DFT results

Formula	Symmetry	System	Functional	Volume [Å³ per atom]
Co4 Fe1 Sn1 Zn2	P4/mmm, #123	-	MACE-MPA-0 (machine-learned potential)	12.7
Hf1 Mo1 S2 Te2	P3m1, #156	-	rVV10	24.4
Hf2 Nb1 Te6	P3̄1m, #162	P-31m order with 33% unlike pairs	rev-vdW-DF2	28.4
Au1 Fe1 Pd4	Pmmm, #47	spins parallel	DFT (r2SCAN)	15.0
Ba5SrTi4O14	Amm2	at 1.5 GPa	rigid-ion Morse (force field)	13.9
Ge1 Pd1 S1	Pca2₁, #29	+0.75% biaxial strain in the (010) plane	hybrid DFT (HSE06)	17.2
In3 Pd4 Sn2	C2/m, #12	-	hybrid DFT (HSE06)	19.9
Mg5Au3	Cmmm	-	DFT (r2SCAN)	18.2
Mn2Ni4PtPd	Pmmm	-	DFT (PBEsol)	12.1
In1 O4 Sn1	I4̄m2, #119	-1.2% biaxial strain in the (110) plane	PET-OMat-S (machine-learned potential)	15.0
BaLaBiZrO6	R3	-	hybrid DFT (HSE06)	16.7
Ge1 Ir3 La4	Pmm2, #25	at 3 GPa	DFT (PBEsol)	23.1